Computed values

Crystal & Symmetry & Case & Method & Net spin moment of the cell [μB] & Largest spin moment on one atom [μB] \\
\hline
Cs$_{2}$PdHgBr$_{6}$ & I4/mmm, tetragonal & neutral Hg-on-Cs antisite defect, 40-atom host supercell & PBEsol & 1 & 0.426 \\